corundum (Al2O3), hafnium–hafnium defect pair (Hf_Al–Hf_Al), in its lowest form at each charge; HSE06 (remark: the supercell may bias an open shell's anisotropy; not checked against measurements); algebraically smallest eigenvalue of Pij, the elastic dipole tensor, in the +1 charge state with EF at the valence-band edge (positive if the crystal expands) 31.6 eV; middle eigenvalue of the elastic dipole tensor, charge state +1, EF at the valence band maximum (positive for lattice expansion) 35.5 eV; maximum principal elastic dipole, charge +1, EF − E_VBM = 0 (positive for expansion) 35.5 eV
monoclinic HfO2 in P21/c, Zr on Hf's site next to interstitial Cu, in its lowest form at each charge; HSE06 (remark: not checked against measurements); algebraically smallest eigenvalue of Pij, the elastic dipole tensor, in the -1 charge state with EF at the valence-band edge (positive if the crystal expands) 7.2 eV; middle eigenvalue of the elastic dipole tensor, charge state -1, EF at the valence band maximum (positive for lattice expansion) 13.2 eV; maximum principal elastic dipole, charge -1, EF − E_VBM = 0 (positive for expansion) 20.5 eV
hexagonal La2O3, silicon–silicon defect pair (Si_La–Si_La), in its lowest form at each charge; r2SCAN (remark: not checked against measurements); lowest eigenvalue of the elastic dipole tensor in charge state 0 (positive for lattice expansion) -17.2 eV; middle principal value of the elastic dipole tensor Pij at q = 0 (positive = expands the crystal) -13.8 eV; P1 in the 0 charge state (elastic dipole principal values ordered P1 ≥ P2 ≥ P3, positive for dilatation of the crystal) 0.4 eV
ZrHfO4 in No. 7, tungsten–gallium defect pair (W_Hf–Ga_Hf), an ordered alloy, in its lowest form at each charge; DD-r2SCAN (remark: the supercell may bias an open shell's anisotropy; not checked against measurements); algebraically smallest eigenvalue of Pij, the elastic dipole tensor, in the -1 charge state with EF at the valence-band edge (positive if the crystal expands) -6.4 eV; middle eigenvalue of the elastic dipole tensor, charge state -1, EF at the valence band maximum (positive for lattice expansion) -6.1 eV; maximum principal elastic dipole, charge -1, EF − E_VBM = 0 (positive for expansion) -0.7 eV
wurtzite BeO in No. 186, tungsten interstitial, in the lowest form on its migration path; r2SCAN (remark: a rival form or path lies close; the supercell may bias an open shell's anisotropy; not checked against measurements); algebraically smallest eigenvalue of Pij, the elastic dipole tensor, in the +2 charge state with EF at the valence-band edge (positive if the crystal expands) 24.3 eV; middle eigenvalue of the elastic dipole tensor, charge state +2, EF at the valence band maximum (positive for lattice expansion) 33.5 eV; maximum principal elastic dipole, charge +2, EF − E_VBM = 0 (positive for expansion) 37.2 eV
4H-SiC in P63mc, Be on Si's site next to interstitial O, in its lowest form at each charge; HSE06 (remark: not checked against measurements); algebraically smallest eigenvalue of Pij, the elastic dipole tensor, in the -2 charge state with EF at the valence-band edge (positive if the crystal expands) 0.6 eV; middle eigenvalue of the elastic dipole tensor, charge state -2, EF at the valence band maximum (positive for lattice expansion) 5.4 eV; maximum principal elastic dipole, charge -2, EF − E_VBM = 0 (positive for expansion) 27.2 eV
zinc-blende GaSb in No. 216, vanadium substituting for gallium, in its lowest form at each charge; DD-r2SCAN (remark: not checked against measurements); algebraically smallest eigenvalue of Pij, the elastic dipole tensor, in the -1 charge state with EF at the valence-band edge (positive if the crystal expands) 0.2 eV; middle eigenvalue of the elastic dipole tensor, charge state -1, EF at the valence band maximum (positive for lattice expansion) 0.2 eV; maximum principal elastic dipole, charge -1, EF − E_VBM = 0 (positive for expansion) 4.4 eV
C in Fd-3m, Be on C's site next to Be on C's site, in its lowest form at each charge; r2SCAN; algebraically smallest eigenvalue of Pij, the elastic dipole tensor, in the -2 charge state with EF at the valence-band edge (positive if the crystal expands) 5.2 eV; middle eigenvalue of the elastic dipole tensor, charge state -2, EF at the valence band maximum (positive for lattice expansion) 29.8 eV; maximum principal elastic dipole, charge -2, EF − E_VBM = 0 (positive for expansion) 29.8 eV
c-In2O3, titanium–carbon defect pair (Ti_In–C_O), in its lowest form at each charge; DD-r2SCAN (remark: not checked against measurements); algebraically smallest eigenvalue of Pij, the elastic dipole tensor, in the +1 charge state with EF at the valence-band edge (positive if the crystal expands) -7.5 eV; middle eigenvalue of the elastic dipole tensor, charge state +1, EF at the valence band maximum (positive for lattice expansion) -2.7 eV; maximum principal elastic dipole, charge +1, EF − E_VBM = 0 (positive for expansion) 0.8 eV
hexagonal GaN, manganese–arsenic defect pair (Mn_Ga–As_N), in its lowest form at each charge; r2SCAN (remark: not checked against measurements); algebraically smallest eigenvalue of Pij, the elastic dipole tensor, in the -1 charge state with EF at the valence-band edge (positive if the crystal expands) 24.2 eV; middle eigenvalue of the elastic dipole tensor, charge state -1, EF at the valence band maximum (positive for lattice expansion) 24.5 eV; maximum principal elastic dipole, charge -1, EF − E_VBM = 0 (positive for expansion) 24.5 eV
zinc-blende CdTe in F-43m, vacancy of Cd, in its lowest form at each charge; r2SCAN (remark: not checked against measurements); lowest eigenvalue of the elastic dipole tensor in charge state 0 (positive for lattice expansion) -5.3 eV; middle principal value of the elastic dipole tensor Pij at q = 0 (positive = expands the crystal) -1.5 eV; P1 in the 0 charge state (elastic dipole principal values ordered P1 ≥ P2 ≥ P3, positive for dilatation of the crystal) 0.0 eV
zinc-blende GaP in F-43m, interstitial Zn, in the lowest form on its migration path; PBEsol (remark: a rival form or path lies close; not checked against measurements); lowest eigenvalue of the elastic dipole tensor in charge state 0 (positive for lattice expansion) 7.7 eV; middle principal value of the elastic dipole tensor Pij at q = 0 (positive = expands the crystal) 7.7 eV; P1 in the 0 charge state (elastic dipole principal values ordered P1 ≥ P2 ≥ P3, positive for dilatation of the crystal) 9.2 eV
wurtzite AlN, silicon–lithium defect pair (Si_Al–Li_Al), in its lowest form at each charge; HSE06 (remark: not checked against measurements); algebraically smallest eigenvalue of Pij, the elastic dipole tensor, in the -1 charge state with EF at the valence-band edge (positive if the crystal expands) -7.7 eV; middle eigenvalue of the elastic dipole tensor, charge state -1, EF at the valence band maximum (positive for lattice expansion) 2.6 eV; maximum principal elastic dipole, charge -1, EF − E_VBM = 0 (positive for expansion) 4.5 eV
cubic Y2O3, hafnium–aluminum defect pair (Hf_Y–Al_Y), in its lowest form at each charge; HSE06 (remark: not checked against measurements); algebraically smallest eigenvalue of Pij, the elastic dipole tensor, in the +1 charge state with EF at the valence-band edge (positive if the crystal expands) -24.7 eV; middle eigenvalue of the elastic dipole tensor, charge state +1, EF at the valence band maximum (positive for lattice expansion) -12.1 eV; maximum principal elastic dipole, charge +1, EF − E_VBM = 0 (positive for expansion) -7.9 eV
monoclinic ZrO2, titanium–strontium defect pair (Ti_Zr–Sr_Zr), in its lowest form at each charge; HSE06 (remark: not checked against measurements); algebraically smallest eigenvalue of Pij, the elastic dipole tensor, in the -2 charge state with EF at the valence-band edge (positive if the crystal expands) 5.7 eV; middle eigenvalue of the elastic dipole tensor, charge state -2, EF at the valence band maximum (positive for lattice expansion) 8.7 eV; maximum principal elastic dipole, charge -2, EF − E_VBM = 0 (positive for expansion) 23.8 eV
c-BN, vacancy–calcium defect pair (V_B–Ca_B), in the lowest form on its migration path; r2SCAN (remark: not checked against measurements); algebraically smallest eigenvalue of Pij, the elastic dipole tensor, in the -4 charge state with EF at the valence-band edge (positive if the crystal expands) 27.5 eV; middle eigenvalue of the elastic dipole tensor, charge state -4, EF at the valence band maximum (positive for lattice expansion) 57.3 eV; maximum principal elastic dipole, charge -4, EF − E_VBM = 0 (positive for expansion) 64.8 eV